Simulation summary

Ta$_{2}$Mo$_{2}$C$_{3}$ (0 1 0) surface [No. 12], 7.7 Å slab
functional: HSE06
work function Φ: 3.88 eV

HgAsP, (11-20) film, slab thickness of about 9 Å, indexed in the ordered cell, P atoms nearest the surface replaced with Bi
functional: SG4
work function Φ: 3.95 eV